Relaxed structures from a DFT study of N2 adsorbed on a free monolayer of WS2

They can include metastable forms and reference structures, such as a clean host or a free molecule. Learned potentials proposed many of the starting structures, and made any amorphous part.

A slab (N2S32W16), relaxed in r2SCAN+rVV10 with the first atom held:
50
Lattice="12.6823 0 0 -6.3411 10.9832 0 0 0 20" pbc="T T F"
S 1.585 0.915 5
S 4.755 0.915 5
S 7.926 0.915 5
S 11.096 0.915 4.999
S -0.001 3.661 4.999
S 3.17 3.661 4.999
S 6.34 3.661 4.999
S 9.511 3.661 4.999
S -1.586 6.407 5
S 1.584 6.407 5
S 4.755 6.407 5
S 7.926 6.408 4.999
S -3.171 9.153 5
S -0.001 9.153 5
S 3.17 9.153 5
S 6.341 9.153 5
W -0.001 1.831 6.561
W 3.17 1.831 6.562
W 6.341 1.831 6.562
W 9.511 1.831 6.562
W -1.586 4.577 6.562
W 1.585 4.577 6.561
W 4.755 4.577 6.562
W 7.925 4.577 6.56
W -3.171 7.322 6.562
W -0.001 7.322 6.563
W 3.17 7.322 6.562
W 6.34 7.322 6.562
W -4.757 10.068 6.562
W -1.586 10.068 6.563
W 1.585 10.068 6.562
W 4.755 10.068 6.562
S 1.584 0.916 8.124
S 4.755 0.916 8.125
S 7.926 0.916 8.125
S 11.097 0.915 8.124
S 0 3.661 8.123
S 3.17 3.662 8.124
S 6.34 3.662 8.124
S 9.509 3.662 8.122
S -1.586 6.407 8.125
S 1.585 6.407 8.124
S 4.755 6.407 8.124
S 7.925 6.407 8.124
S -3.171 9.152 8.125
S -0.001 9.153 8.125
S 3.17 9.153 8.124
S 6.34 9.153 8.124
N -1.589 3.475 11.431
N 10.692 2.459 11.475
